{"formula": "Cu at the Σ7 symmetric tilt grain boundary with [0001] tilt axis and (21-30) boundary plane in hcp Ru", "case": "one solute atom per 0.61 nm²", "xc": "GGA-PBEsol", "remark": "only its sign in r2SCAN was checked against measurements; the host has moments that may be an artifact", "change in ideal work of separation per segregant atom, Rice-Wang thermodynamic model, segregant at its most favourable site on either fracture surface (negative if embrittling) [eV]": -0.95}
{"formula": "Si", "case": "Fe at a substitutional site (Fe_Si), charge +1, spin 3/2, about Cs symmetry, nucleus: Si with 4 Si at 2.35 to 2.38 Å, 3.92 Å from the atom with the most spin", "xc": "PBEsol on HSE06 geometries", "remark": "not fully relaxed; another electronic state than HSE06's; may be spin-contaminated; not a gapped ground state in this method; sensitive to the k-mesh", "net spin within the atom's Voronoi cell [electrons]": 0.018}
{"formula": "CH3C(CH3)NH adsorbate on an ε-TaN(10-11) slab with N termination", "xc": "detailed balance with unit sticking on RPBE//rev-vdW-DF2", "remark": "the same calculation in rev-vdW-DF2 missed its lab check on binding energies", "log10 k_des(200 °C) in s⁻¹": 2.4, "log10 k_des(300 °C) in s⁻¹": 5.2, "log10 k_des(400 °C) in s⁻¹": 7.2}
{"formula": "Al3Sc", "case": "open step along [11-2] on the (111) surface, L12 structure, unreconstructed, one layer high, from the vicinal (132) surface with terraces 5.8 Å wide, lowest-energy edge termination in PBEsol at midway chemical potentials, whose least coordinated atom is Sc with 6 neighbours, with 0.33 more Sc atoms per period than the crystal and its terraces would have", "xc": "RPBE on rescaled PBEsol geometries", "remark": "such dipoles came out smaller than the few measured ones", "step dipole per period along the edge (positive values lower the work function) [D]": 1.337}
{"formula": "otherwise H-covered Si0.25Ge0.75(001)-2×1", "case": "reaction Ge2H6(g) → GeH3* + GeH3* (dissociative adsorption) at the two atoms of one dimer (bare Si and bare Si), 2.51 nm² cell", "xc": "RPBE//r²SCAN+rVV10", "remark": "r2SCAN+rVV10 missed its lab check on barriers; a lower path may exist; one random arrangement of the alloy", "transition-state energy relative to the adsorbed state [eV]": 0.48, "transition state energy with respect to the isolated reactants [eV]": 0.69, "max(Ej − Ei) over all states i and later states j of the reaction path [eV]": 0.69}
{"formula": "aqueous cleavage of the Si-O bond of Si(OH)2F-OSi(OH)3 (a cluster model of SiO2) by water (helped by NH4⁺)", "case": "3 further explicit waters, etchant at 1 mol/L, associative path", "xc": "ωB97M-V/C-PCM//B3LYP-D4", "remark": "this method missed its lab check; in ωB97M-V/SMD it lies below a neighboring minimum, so is no barrier from that side", "ΔG‡ of TS4 (Si–O bond scission) measured from the separated reactants at 25 °C [kJ mol⁻¹]": 53.6}
{"formula": "HF adsorbed on hydroxylated m-HfO2(-111), 2.3 terminal + 2.3 bridging OH nm⁻²", "case": "coverage 0.76 per nm², intact", "xc": "ωB97M-V//r²SCAN+rVV10", "remark": "not checked against measurements; at best metastable, as a reacted form is lower in r2SCAN+rVV10", "Ead (negative values indicate attraction to the surface) [eV]": -0.69}
{"formula": "reaction HCOOH* + Cl* → HCOO* + HCl* on Rh(111) precovered with 6.0 Cl per nm²", "case": "1.01 nm² cell", "xc": "rev-vdW-DF2", "oxygen-hydrogen distance in the activated complex (bond being broken) [Å]": 2.56, "transition-state H–Cl distance for the bond being formed [Å]": 1.31, "abs(ν_imag) at the TS, rigid slab [cm^-1]": 268, "net adsorbate charge at the transition state from Bader analysis [e]": -0.39, "ΔZPE‡ (forward) [eV]": -0.10}
{"formula": "isolated system of one neutral silicon atom and one neutral indium atom", "case": "lowest electronic state found, positive if the In end is positive", "xc": "scalar-relativistic r²SCAN", "electric dipole moment at an internuclear distance of 0.6 Å [D]": 3.08, "electric dipole moment at an internuclear distance of 0.7 Å [D]": 1.06, "electric dipole moment at an internuclear distance of 0.8 Å [D]": 1.58, "electric dipole moment at an internuclear distance of 0.9 Å [D]": 1.03, "electric dipole moment at an internuclear distance of 1 Å [D]": -0.12, "electric dipole moment at an internuclear distance of 1.1 Å [D]": 0.05}
{"formula": "gas-phase reaction RhCp(CO)(N2) → RhCp(N2) + CO", "xc": "a collision-limit estimate on PBE0-D3(BJ)", "remark": "not checked against measurements", "log10 of the upper-bound first-order rate constant (s⁻¹) in the high-pressure limit at 200 °C": -5.7, "log10 of the upper-bound first-order rate constant (s⁻¹) in the high-pressure limit at 300 °C": -1.4, "log10 of the upper-bound first-order rate constant (s⁻¹) in the high-pressure limit at 400 °C": 1.6}
{"formula": "isolated system of one neutral manganese atom and one neutral lutetium atom", "case": "lowest electronic state found, positive if the Lu end is positive", "xc": "scalar-relativistic r²SCAN", "electric dipole moment at an internuclear distance of 1.3 Å [D]": 0.22, "electric dipole moment at an internuclear distance of 1.4 Å [D]": 0.66, "electric dipole moment at an internuclear distance of 1.5 Å [D]": 1.17, "electric dipole moment at an internuclear distance of 1.6 Å [D]": 1.15, "electric dipole moment at an internuclear distance of 1.8 Å [D]": -0.18, "electric dipole moment at an internuclear distance of 2 Å [D]": 1.00}
{"formula": "the aqueous equilibrium [Mn(H2O)6]²⁺ + Cl⁻ ⇌ [MnCl(H2O)5]⁺ + H2O", "xc": "ωB97M-V/C-PCM//B3LYP-D4 with no outer waters", "remark": "the same calculation in ωB97M-V/SMD missed its lab check", "base-10 logarithm of the binding constant K at 25 °C": 7.4}
{"formula": "hydroxyl-terminated α-Al2O3(0001), 15.3 bridging OH per nm²", "case": "reaction O-H* + HfI4 → O-HfI3* + HI (first ligand exchange), 1.37 nm² cell", "xc": "transition-state theory on r²SCAN+rVV10", "remark": "this method missed its lab check on barriers; a lower path may exist; a more strongly bound state lies off this path", "log k (base 10, s⁻¹) referenced to the adsorbed state, T = 100 °C": 0.6, "log k (base 10, s⁻¹) referenced to the adsorbed state, T = 200 °C": 3.3, "log k (base 10, s⁻¹) referenced to the adsorbed state, T = 300 °C": 5.1, "log k (base 10, s⁻¹) referenced to the adsorbed state, T = 400 °C": 6.4}
{"formula": "SiO2-covered Si(001)", "case": "mean line of the regular O atoms inside the amorphous SiO2 in a stack", "xc": "HSE06 ΔSCF", "remark": "one small model of the interface", "Si-VBM-referenced O 1s binding energy Eb with single-line calibration to experiment [eV]": 532.30}
{"formula": "the gas-phase dissociative electron attachment e⁻ + InCl(OMe) → InCl + OCH3⁻", "xc": "B2GP-PLYP-D3(BJ)//ωB97X-D3(BJ)", "remark": "not checked against measurements", "Eth (thermochemical, 0 K) [eV]": -0.50}
{"formula": "gas-phase reaction GaH3(NH3) → GaH3 + NH3", "xc": "a collision-limit estimate on r²SCAN-D4//PBE0-D3(BJ)", "remark": "not checked against measurements", "log10 of the upper-bound first-order rate constant (s⁻¹) in the high-pressure limit at 200 °C": 6.8, "log10 of the upper-bound first-order rate constant (s⁻¹) in the high-pressure limit at 300 °C": 8.4, "log10 of the upper-bound first-order rate constant (s⁻¹) in the high-pressure limit at 400 °C": 9.6}
{"formula": "all-amorphous Al2O3-on-SiO2 stack", "case": "Si atom (bonded to 3 O at 1.61 to 1.67 Å and 1 Si at 2.31 Å; 1.4 Å from the defect's centre; 0.8 Å into the amorphous SiO2 from the interface) at an O vacancy (charge 0; 1.7 Å into the amorphous SiO2 from the interface) in a stack", "xc": "HSE06 ΔSCF", "remark": "atoms' shifts narrowly missed their lab check; one small model of the interface; the frozen core made Si's shifts 12% too large in test molecules", "Si 2p binding energy shift with respect to the same atom without the defect [eV]": -0.62}
{"formula": "gas-phase addition reaction of WO2Cl2 with N2H4 giving WO(NH2NH)(OH)Cl2", "xc": "r²SCAN-D4//ωB97X-D3(BJ)", "remark": "not checked against measurements", "activation enthalpy at 298 K relative to the separated reactants on the singlet surface [kJ mol⁻¹]": 21.9}
{"formula": "bare Cu(111)", "case": "reaction [C5H7O2]* + Ru(tmm)(CO)3 → [C5H7O2]Ru(tmm)(CO)2* + CO (Ru(tmm)(CO)3 = tricarbonyl(trimethylenemethane)ruthenium) at a full inhibitor layer of acetylacetone (enol) (bound by Hacac → C5H7O2* + ½ H2; 2.7 per nm²), 1.48 nm² cell, gas at 10 Pa", "xc": "transition-state theory on rev-vdW-DF2//r²SCAN+rVV10", "remark": "not checked against measurements; from a constrained structure, not a true saddle; with estimated vibrations", "log10 of the surface reaction rate constant relative to the adsorbed state, k in s⁻¹, T = 250 °C": -6.2}
{"formula": "amorphous SiO2", "case": "reaction Si-O + NH3 → Si-NH2 + H-O of one molecule with one Si-O bond, at one 1.63 Å bond picked for a low transition state, with the attacked Si bonded to 4 O, and the leaving O to 2 Si at an angle of 143° to the bond, with the molecule beside it, before it reacts", "xc": "r²SCAN+rVV10", "remark": "a learned potential made the glass; other bonds change too", "net atomic charge on the attacked Si (Bader) [e]": 3.27, "atoms-in-molecules (AIM) net charge of the leaving oxygen [e]": -1.63, "Bader charge on the N atom of the molecule [e]": -1.28, "Bader charge on the transferred H atom [e]": 0.44}
{"formula": "Cu3Al", "sg": "Pmmn, No. 59", "case": "missing Cu atom (V_Cu), the 2b Cu site, with the a axis shorter than b", "xc": "RPBE + defect scattering theory", "remark": "not checked against measurements", "orientationally averaged specific residual resistivity (dilute limit) [μΩ cm per at.%]": 2.79}
{"formula": "gas-phase reaction BH2(tBu) → BH3 + Me2C=CH2", "xc": "PBE0-D3(BJ)", "remark": "the same calculation in ωB97M-V missed its lab check; the saddle lies below the separated products", "one-step activation enthalpy at 298 K [kJ mol⁻¹]": 58.1, "Δ‡S (one step, 298 K, 1 bar) [J/(mol K)]": -15}
{"formula": "initially bare amorphous InGaZnO4 slab with 6.0 O/nm² removed and 2 F added in place of each", "case": "removal of one surface atom as GaF3(g), 1.16 nm² cell", "xc": "r²SCAN+rVV10", "remark": "not checked against measurements; an upper bound; one patch of a glass that a learned potential made", "E_removal (easiest site found, any ligands from the surface) [eV]": 4.63}
{"formula": "an isolated pair of neutral F and Na atoms", "case": "lowest electronic state found, head-on collision, by centre-of-mass energy", "xc": "scalar-relativistic LDA", "remark": "not checked against measurements", "closest-approach distance at 1 eV [Å]": 1.312, "closest-approach distance at 3 eV [Å]": 1.265, "closest-approach distance at 10 eV [Å]": 1.150, "closest-approach distance at 30 eV [Å]": 0.963, "closest-approach distance at 100 eV [Å]": 0.668, "closest-approach distance at 300 eV [Å]": 0.4761}